First-principles data

| Compound | Space group | System | Theory | Remark | Result |
|---|---|---|---|---|---|
| sodium iron arsenide | P4/nmm | neutral Na vacancy, 24 atoms/cell | LAK | doubtful: the cells may be in different spin or electronic states, so their differences needn't come from the stated change | net spin magnetic moment per cell 24.5 μB |
| Ge11Si | P3m1 | neutral Ge vacancy (site 6 of 11), 48 atoms/cell | r2SCAN | doubtful: the moment doesn't fit the electron count, so bands are partly filled on this k-mesh | net spin magnetic moment per cell 0.667 μB; largest local spin magnetic moment μ_spin 0.058 μB |
| CoNi2Al3 | Cmmm | neutral Al vacancy (next to 2 Co and 6 Ni), 24 atoms/cell | PBE | doubtful | net spin magnetic moment per cell 0.178 μB |
| ditantalum pentoxide | Cmmm | O-site N (site 2 of 3), doped with 3.33% nitrogen | PBE | - | net spin magnetic moment per cell 1 μB; largest local spin magnetic moment μ_spin 0.510 μB |
| CdZnTe2 | P3m1 | Zn-site Mn, 1 in every 9 substituted | PBEsol | - | net spin magnetic moment per cell 5 μB; largest local spin magnetic moment μ_spin 4.112 μB |
| WMoS2Se2 | P-6m2 | S-site As, 25% As-doped, at a (0001) biaxial strain of +1.5% (ordered structure's axes) | LDA | doubtful | net spin magnetic moment per cell 0.001 μB; largest local spin magnetic moment μ_spin 0.000 μB |
| SiGeO4 | Pnc2 | Ge-site Ga, 1 in every 4 substituted | PBE+D3(BJ) | - | net spin magnetic moment per cell 0.941 μB; largest local spin magnetic moment μ_spin 0.090 μB |
| In2GaN3 | P3m1 | In-site Cd (site 1 of 4), doped with 6.25% cadmium | PBE+D3 | doubtful: a missing or small moment may come from starting with too little spin, or none | net spin magnetic moment per cell 0.000 μB; largest local spin magnetic moment μ_spin 0.000 μB |
| In3Al2GaN6 | Cm | neutral Al vacancy, 36-atom cell | PBEsol | doubtful: the moment doesn't fit the electron count, so bands are partly filled on this k-mesh | net spin magnetic moment per cell 2.852 μB; largest local spin magnetic moment μ_spin 0.468 μB |
| GeSi2O6 | C2 | neutral Ge vacancy, 36 atoms/cell | WC | - | net spin magnetic moment per cell 4 μB; largest local spin magnetic moment μ_spin 0.853 μB |
| Pb4Zn2SeTe5 | Pm | P substituting for Te (site 4 of 5), 10% P | PBE | doubtful | net spin magnetic moment per cell 0.978 μB |
| 4H-carborundum | - | C-site N (site 2 of 2), 1 in every 16 substituted | HSE06 | doubtful | net spin magnetic moment per cell 0.500 μB; largest local spin magnetic moment μ_spin 0.008 μB |
| Li2MnN2 | P-3m1 | neutral N vacancy, 45-atom cell | PBEsol+U | - | net spin magnetic moment per cell 28 μB; largest local spin magnetic moment μ_spin 3.563 μB |
| cristobalite-like boron orthophosphate | - | P-site Sn, 1 in every 5 substituted | PBE | - | net spin magnetic moment per cell 1 μB; largest local spin magnetic moment μ_spin 0.135 μB |
| GeSi3O8 | P-4 | Si-site B (site 1 of 2), 1 in every 6 substituted | TPSS | - | net spin magnetic moment per cell 1 μB; largest local spin magnetic moment μ_spin 0.379 μB |
| Al7P2As5 | R3m | As-site Sn (site 4 of 5), 1 in every 15 substituted | PBE | doubtful: the moment doesn't fit the electron count, so bands are partly filled on this k-mesh | net spin magnetic moment per cell 0.556 μB; largest local spin magnetic moment μ_spin 0.059 μB |